DFT results

When the first-order saddle point on the gas-phase ligand-exchange pathway from BF₃ + BCl₃ to BClF₂ + BCl₂F (singlet path, step 1 of 2) is calculated with ωB97X-D3(BJ), the boron–fluorine distance for the bond that the reaction cleaves is 1.48 Å, the MBO of the B–F bond that breaks in the reaction is 0.74, the boron–chlorine distance for the bond that the reaction cleaves is 1.91 Å, the MBO of the B–Cl bond that breaks in the reaction is 0.86, the boron–chlorine distance for the bond that the reaction forms is 2.09 Å and the B-Cl Mayer bond order (bond formed by the reaction) is 0.62.
When L12 Zn₃Nb is calculated with PBEsol + Boltzmann transport with electron-phonon scattering (remark: the same calculation in r2SCAN missed its lab check on Hall coefficients for a constant mean free path; may not be converged), the ordinary Hall coefficient for ω_cτ ≪ 1 at 295 K (R_H < 0 for electrons) is -0.019 ×10⁻¹⁰ m³/C.
When the F⁻-promoted hydrolytic rupture of the silicon–silicon bond in a Si(SiH₃)₂(OH)-SiH₃ cluster representing silicon in aqueous medium (3 further explicit waters, etchant at 1 mol/L, direct path with no adduct) is calculated with ωB97M-V/SMD//B3LYP-D4 (remark: this method missed its lab check), the Gibbs free energy of the reactant complex relative to the separated reactants at 25 °C is 16.3 kJ/mol, the ΔG(TS1) vs. separated reactants (Si-O forms, Si-Si breaks, H transfer, 25 °C) is 82.9 kJ/mol, the intermediate free energy referenced to the free reactants (bond broken, entering group bonded to the centre, 25 °C) is 67.6 kJ/mol, the relative Gibbs energy of TS2 (hydrogen transfer, 25 °C, separated reactants as zero) is 72.2 kJ/mol and the ΔG_PC relative to isolated reactants (T = 25 °C) is -69.3 kJ/mol.
We ran ωB97X-D3(BJ) on gaseous MoOCl(OiPr)⁻ (doublet, anion of: chloro(isopropoxo)oxomolybdenum) and found that its min. Mo-O distance (centre to ligand) is 1.677 Å, its largest Mo–O separation between centre and ligand is 1.940 Å, its R_Mo–Cl is 2.353 Å, its narrowest Cl–Mo–O angle is 118 deg, its maximum Cl–Mo–O valence angle is 119 deg and its O–Mo–O angle is 123 deg.